Calculated properties

When Y$_3$CBi in No. 63 is calculated with r2SCAN, the enthalpy of formation is -0.71 eV atom⁻¹.

We ran HSE06 on Ag$_2$SiS$_3$ in No. 36 and found that its enthalpy of formation is -0.47 eV atom⁻¹.

When Sc$_3$ZrN$_4$ in No. 65 is calculated with r2SCAN, the enthalpy of formation is -2.16 eV atom⁻¹.

We ran r2SCAN on Pd$_4$As in No. 114 and found that its enthalpy of formation is -0.30 eV atom⁻¹.